Compound & Space group & Method & Remark & Result \\
\hline
Mo$_{3}$VTe$_{8}$ (molybdenum vanadium telluride) & Imm2 & LDA & - & density of states within about 0.4 eV of the Fermi level 0.408 states/eV per atom \\
Ni3Pd6Sn2Bi & P3m1 & HSE03 & - & volume 15 Å³/atom \\
GeHfO$_{4}$ & I$\bar{4}$m2 & r²SCAN & - & elastic Debye temperature 437.3 K \\
Au4CuIn5 & P3m1 & OFR2 & doubtful: it includes the strain energy of another functional's geometry & formation energy -0.1 eV/atom \\